First-principles data

MnCrGa [Fmm2]
functional: vdW-DF-cx
remark: doubtful: it includes the strain energy of another functional's geometry
enthalpy of mixing ΔH_mix from the I4/mmm end members Mn2Ga and Cr2Ga: -27.33 meV atom⁻¹